Calculated properties

Crystal; Symmetry; System; Functional; Result
Ca2Ag2AlSn3; Cm; at 0.5 GPa; r2SCAN; "cell length a 11.34 Å; cell parameter along the b axis 4.622 Å; cell parameter along the c axis 7.214 Å; theoretical density 5.972 g/cm3; mean NN distance 2.888 Å; ⟨d⟩ from the Al site to its 7 NNs 2.886 Å"
MnNF; Pmn21; -; r2SCAN; "cell length a 2.868 Å; cell parameter along the b axis 4.778 Å; cell parameter along the c axis 4.367 Å; theoretical density 4.881 g/cm3; mean NN distance 1.894 Å; minimum distance from N to its nearest neighbors 1.826 Å"
Ta5Nb4; Fmmm; -1.5% uniaxial strain along [010]; r2SCAN; "cell length a 4.693 Å; cell parameter along the b axis 9.767 Å; cell parameter along the c axis 14.11 Å; theoretical density 13.11 g/cm3; mean NN distance 2.841 Å; minimum distance from Ta to its nearest neighbors 2.841 Å"
Ti3HfN2; P4mm; -; r2SCAN; "cell length a 3.125 Å; cell parameter along the c axis 8.000 Å; theoretical density 7.439 g/cm3; mean NN distance 2.092 Å; minimum distance from Ti to its nearest neighbors 2.011 Å; largest Ti–ligand distance in the first coordination shell 2.212 Å"